Formula	Functional	Remark	Reaction energy E_rxn, non-interacting separate adsorbates [eV]
reaction TaH3Cp2* → TaH2Cp2* + H* on Si-terminated TaSi2(10-12)	optB88-vdW//rev-vdW-DF2	this method puts whole depositions too far uphill	-0.88